First-principles data

Sc3RhCo2 (P4/mmm) was studied in DFT-HSE06, where its spin polarisation in the vicinity of the Fermi level equals 20.19 % and its maximum local spin moment equals 1.352 μ_B.